DFT results

compound & space group & method & formation energy [eV per atom] \\
\hline
Mg7Zn2Te3O18 & C2/c & DFT-r2SCAN & -2.14 \\